Calculated properties

compound, symmetry, system, functional, conduction band minimum below the vacuum level [eV]
(011) Ag2ZnSiO4 surface, #7, "outermost layer half a layer of Ag, subsurface Ag and O, from the bulk band edges", DFT-HSE06, 4.01